With HSE06 on r2SCAN geometries, we obtain for an O atom (bonded to 2 In, 1 Ga and 1 Zn at 1.88 to 2.21 Å) in amorphous InGaZnO4 (cooled at 3 K/ps) (defect-free, quenched sample 8) (remark: such values missed their lab check; a learned potential made the glass; the sign means little, as η is near 1) a ¹⁷O NMR quadrupolar coupling parameter C_Q of -1.85 MHz.